Computed values

[r2SCAN on HSE06 geometries] corundum (aluminum oxide), chlorine substitutional on oxygen adjacent to a calcium substitutional on aluminum, charge +1, spin 1/2, about C1 symmetry: total aluminum spin population = -0.01 electrons, total calcium spin population = 0.02 electrons, total chlorine spin population = 0.00 electrons, total oxygen spin population = 0.99 electrons